First-principles data

amorphous InGaZnO4 cooled from the melt at 270 K/ps, O atom (bonded to 2 Ga and 1 Zn; 3.37 Å from the defect) at an O vacancy (charge +2; the missing O was bonded to 1 In and 2 Zn; nearest metals Zn at 2.6 Å, Zn at 2.7 Å, In at 3.1 Å, Zn at 3.5 Å and Ga at 3.6 Å) by LAK on r²SCAN geometries (remark: such values missed their lab check; a learned potential made the glass; includes a lasting rearrangement of the glass; the sign means little, as η is near 1) => quadrupole coupling C_Q of ¹⁷O 3.20 MHz